Simulation summary

At the HSE06 ΔSCF on r²SCAN geometries level, an O atom (of a hydroxyl; neighbours Ga at 1.89 Å (which has 4 O), Ga at 2.05 Å (5 O); H at 0.985 Å; 0.99 Å from the defect) at interstitial H (charge -1; as a hydroxyl; nearest metals Ga at 2.3 Å, Ga at 2.3 Å, Ga at 2.4 Å, Ga at 2.5 Å and Ga at 2.9 Å) in Ga2O3 in the amorphous state (remark: a learned potential made the glass; metals trap two of the electrons; includes a lasting rearrangement of the glass; without the cell's charged background, about 0.2 eV higher per unit of positive charge) shows an O 1s core-level binding energy shift relative to the O average in the defect-free film of 0.99 eV. At the r²SCAN ΔSCF level, an O atom (neighbours Ga at 1.87 Å (which has 5 O), In at 2.13 Å (6 O), In at 2.20 Å (6 O), In at 2.31 Å (6 O)) in amorphous In-Ga-O with In:Ga = 1:1 (quenched structure 7, no defects) (remark: not checked against measurements; a learned potential made the glass) shows an O 1s core-level binding energy shift relative to the O average in the defect-free film of -0.11 eV. At the r²SCAN ΔSCF level, magnesium-site osmium (Os(Mg)) in cubic MgO (Fm-3m) (charge 0, atom: O with 5 Mg at 2.05 to 2.10 Å and 1 Os at 2.18 Å, 2.2 Å from the defect) (remark: such values missed their lab check) shows a change in oxygen 1s binding energy from its perfect-crystal value of 0.17 eV, an O 1s BE shift due to initial-state effects, relative to the perfect lattice of 0.47 eV and a core-hole screening component of the oxygen 1s XPS chemical shift vs. the defect-free crystal of -0.30 eV. According to PBEsol ΔSCF on HSE06 geometries, an O atom (bonded to 1 Si at 1.63 Å and 2 Hf at 2.10 to 2.40 Å; 2.3 Å from the defect's centre; 0.3 Å into the amorphous HfO2 from the SiO2/HfO2 interface nearest the channel's upper face) at an O vacancy (charge 0; 0.9 Å into the amorphous HfO2 from the SiO2/HfO2 interface nearest the channel's upper face) in a stack of HfO2/SiO2 on Si(110) (remark: atoms' shifts narrowly missed their lab check; one small model of the interface; includes this model's interface dipole) has a shift in the oxygen 1s binding energy from its average in the interior of the amorphous SiO2 on the channel's upper face in the structure without the defect of -0.45 eV, an initial-state part of the O 1s shift relative to the mean line inside the amorphous SiO2 on the channel's upper face without the defect of 0.22 eV and a final-state part of the O 1s CLS referenced to the defect-free amorphous SiO2 mean line on the channel's upper face of -0.67 eV. According to HSE06 ΔSCF on HSE06+D3(BJ) geometries, an O atom (bonded to 3 Hf at 2.02 to 2.25 Å; 1.9 Å from the defect's centre; 4.9 Å into the amorphous HfO2 from the interface) at an O vacancy (charge +2; 5.1 Å into the amorphous HfO2 from the interface) in a stack of HfO2 (amorphous) on MoS2 (monolayer) (remark: atoms' shifts narrowly missed their lab check; one small model of the interface; includes a wider rearrangement of the stack) has a ΔE_B(O 1s) relative to the same atom in the defect-free system of 0.64 eV. At the PBEsol ΔSCF on r²SCAN geometries level, indium-site tungsten paired with oxygen-site carbon (W(In)–C(O)) in c-In2O3 (charge +3, on the In site with 6 O at 2.13 to 2.23 Å, atom: O with 1 C at 1.53 Å, 1 W at 2.01 Å and 1 In at 2.47 Å, 1.5 Å from the defect) (remark: such values missed their lab check) shows a change in oxygen 1s binding energy from its perfect-crystal value of 2.91 eV. According to PBEsol ΔSCF on HSE06 geometries, an O atom (bonded to 2 Si at 1.61 to 1.62 Å with an angle of 152°; 3.0 Å from the defect's centre; 2.4 Å into the amorphous SiO2 from the Si0.75Ge0.25/SiO2 interface at the channel's upper face) at a Si dangling bond (backed by one Ge, one O and one Si) with added S (charge -1; 0.2 Å into the Si0.75Ge0.25 from the Si0.75Ge0.25/SiO2 interface at the channel's upper face) in a stack of HfO2/SiO2 gate stack on Si0.75Ge0.25(001) biaxially strained to Si (remark: atoms' shifts narrowly missed their lab check; one small model of the interface; the alloy is an ordered stand-in) has a shift in the oxygen 1s binding energy from its average in the interior of the amorphous SiO2 on the channel's upper face in the structure without the defect of -0.48 eV, an initial-state part of the O 1s shift relative to the mean line inside the amorphous SiO2 on the channel's upper face without the defect of -0.35 eV and a final-state part of the O 1s CLS referenced to the defect-free amorphous SiO2 mean line on the channel's upper face of -0.13 eV. According to PBEsol ΔSCF on HSE06 geometries, an O atom (bonded to 2 Si at 1.63 Å with an angle of 139°; 2.1 Å from the defect's centre; 4.7 Å into the amorphous SiO2 from the interface at the N face (000-1) of GaN) at an O vacancy (charge 0; 4.1 Å into the amorphous SiO2 from the interface at the N face (000-1) of GaN) in a stack of SiO2/GaN system (polar GaN orientations) (remark: atoms' shifts narrowly missed their lab check; one small model of the interface) has a ΔE_B(O 1s) relative to the same atom in the defect-free system of -0.17 eV, an initial-state component of the O 1s CLS vs. the same atom in the defect-free cell of 0.09 eV and a final-state contribution to the O 1s core-level shift relative to the same atom without the defect of -0.26 eV. According to HSE06 ΔSCF on r²SCAN geometries, an O atom (neighbours Zn at 2.05 Å (which has 4 O), Zn at 2.08 Å (4 O), In at 2.10 Å (5 O), In at 2.16 Å (4 O); 2.46 Å from the defect) at an O vacancy (charge +2; the missing O was bonded to 3 In and 1 Zn; nearest metals In at 2.5 Å, In at 2.6 Å, Zn at 2.7 Å, In at 2.9 Å and In at 3.4 Å) in amorphous In-Ga-Zn-O (In:Ga:Zn = 3:1:1) (remark: not checked against measurements; a learned potential made the glass; without the cell's charged background, about 0.2 eV higher per unit of positive charge) has an O 1s core-level binding energy shift relative to the O average in the defect-free film of 0.80 eV. At the PBEsol ΔSCF on r²SCAN geometries level, germanium-site arsenic paired with germanium-site aluminum (As(Ge)–Al(Ge)) in tetragonal GeO2 (charge 0, atom: O with 1 As at 1.80 Å, 1 Al at 1.91 Å and 1 Ge at 1.93 Å, 1.8 Å from the defect) (remark: such values missed their lab check) shows a change in oxygen 1s binding energy from its perfect-crystal value of 0.09 eV. According to LAK ΔSCF on r²SCAN geometries, an O atom (neighbours Zn at 1.95 Å (which has 4 O), In at 2.09 Å (5 O), In at 2.16 Å (6 O), In at 2.32 Å (6 O)) in amorphous In-Zn-O with In:Zn = 1:3 (quenched structure 7, no defects) (remark: not checked against measurements; a learned potential made the glass) has an O 1s core-level binding energy shift relative to the O average in the defect-free film of 0.21 eV. At the LAK ΔSCF on r²SCAN geometries level, an O atom (neighbours In at 2.12 Å (which has 5 O), In at 2.13 Å (5 O), Ga at 2.20 Å (5 O), In at 2.38 Å (6 O); 2.22 Å from the defect) at an O vacancy (charge +2; the missing O was bonded to 4 In; nearest metals In at 2.2 Å, In at 2.3 Å, In at 2.3 Å, In at 2.5 Å and In at 3.6 Å) in amorphous In-Ga-O with In:Ga = 2:1 (remark: not checked against measurements; a learned potential made the glass; without the cell's charged background, about 0.2 eV higher per unit of positive charge) shows an O 1s core-level binding energy shift relative to the O average in the defect-free film of 0.16 eV. According to LAK ΔSCF on r²SCAN geometries, an O atom (of a hydroxyl; neighbours Ga at 1.91 Å (which has 5 O), Ga at 1.95 Å (5 O); H at 0.980 Å; 0.98 Å from the defect) at interstitial H (charge -1; as a hydroxyl; nearest metals Ga at 2.4 Å, Ga at 2.6 Å, Zn at 2.7 Å, Ga at 2.8 Å and In at 3.0 Å) in amorphous In-Ga-Zn-O (In:Ga:Zn = 1:4:1) (remark: a learned potential made the glass; it may ionize in a larger cell; metals trap two of the electrons, and in HSE06 such forms are almost never as stable as charge +1; without the cell's charged background, about 0.2 eV higher per unit of positive charge) has an O 1s core-level binding energy shift relative to the O average in the defect-free film of 1.83 eV. According to r²SCAN ΔSCF, aluminum-site zinc paired with oxygen-site carbon (Zn(Al)–C(O)) in sapphire (Al2O3) (charge +1, atom: O with 1 C at 1.57 Å, 2 Al at 1.84 to 1.94 Å and 1 Zn at 2.23 Å, 1.6 Å from the defect) (remark: such values missed their lab check) has a change in oxygen 1s binding energy from its perfect-crystal value of 1.33 eV, an O 1s BE shift due to initial-state effects, relative to the perfect lattice of 1.87 eV and a core-hole screening component of the oxygen 1s XPS chemical shift vs. the defect-free crystal of -0.54 eV. At the LAK ΔSCF on r²SCAN geometries level, an O atom (of a hydroxyl; neighbours Ga at 1.99 Å (which has 5 O), In at 2.25 Å (6 O), In at 2.28 Å (6 O); H at 1.008 Å; 1.01 Å from the defect) at interstitial H (charge +1; as a hydroxyl; nearest metals In at 2.6 Å, In at 2.6 Å, Ga at 2.6 Å, Ga at 2.7 Å and In at 3.0 Å) in amorphous In-Ga-Zn oxide (In:Ga:Zn = 3:2:1) (remark: a learned potential made the glass; without the cell's charged background, about 0.2 eV higher per unit of positive charge) shows an O 1s core-level binding energy shift relative to the O average in the defect-free film of 1.48 eV. At the r²SCAN ΔSCF on r²SCAN+rVV10 geometries level, an O atom (in C5H15N2O3Sn; bonded to O and Sn) of the adsorbed product of the step O-SnMe(NMe2)2* + O3 → O-Sn(NMe2)2(OOOMe)* (earlier: SnMe(NMe2)3 binds at O-H and loses NMe2 as HNMe2) on SiO2(101) (α-cristobalite, single SiOH: 4.9 nm⁻²) (adsorbed at a surface density of 0.61 × 10¹⁴ per cm²) (remark: not checked against measurements; the product may have lower forms; less sure, as electrons probably drifted into a level that the hole pulls down) shows a ΔBE(O 1s) vs. O bonded to O in O3(g) of -3.51 eV and a final-state contribution to the O 1s core-level shift relative to O bonded to O in gas-phase O3 of -2.24 eV.